First-principles data

Formula, Symmetry, Case, observed, Functional, Result
orthorhombic SnWO₄, -, "+1.5% biaxial strain in (001), no Poisson relaxation", -, HSE06, strain energy Es 3.360 meV atom⁻¹; average in-plane stress (tensile positive) 2.570 GPa
V2MoS5Te, P3m1, on the lattice of W2MoS5Te, -, HISS, net spin moment 0.27 Bohr magnetons per atom
zirconium sulfide (ZrS₃), No. 11, -, "smallest direct gap 2.57 eV (ZrSe3 type, single crystal, E perpendicular to b, optical absorption)", r2SCAN, "calculated direct gap Eg,dir 1.527 eV"
fluorite-type HgF₂, -, -, -, LDA, Voigt-Reuss-Hill Poisson ratio ν_VRH 0.417; longitudinal sound velocity vl (polycrystalline) 3.916 km/s; transverse elastic wave velocity in the polycrystal 1.480 km/s; elastic Debye temperature θD 209.2 K